DFT results

Hg2Ge2N3Cl3 in R3, rhombohedral / PBEsol+D3 / hole effective mass mh* harmonically averaged over directions: 0.881 m_e
ordered Ge0.5Si0.5O2 in Cmmm, orthorhombic, +2% biaxial strain in the (001) plane / mBJ / electron effective mass m*: 0.39 m_e